First-principles data

PBE0-D3(BJ) gives gaseous [CaBr2]2 a closest Ca-Br separation between the central atom and its ligands of 2.600 Å, a d_max(Ca-Br), center to ligand of 2.923 Å, a q_IAO of the central Ca of 1.69 e, a Bader charge of the central Ca atom of 1.57 e and a M–M distance, where M is the central atom of 3.373 Å.